At the r²SCAN level, TmPtSi in Pnma, No. 62 shows an interband part of Im ε(ω) at a photon energy of 3 eV of 11 and an interband part of Im ε(ω) at a photon energy of 5 eV of 8.7.